ZnSr2O3 (Immm) was studied in hybrid DFT (HSE06), where its calculated bandgap energy equals 3.75 eV.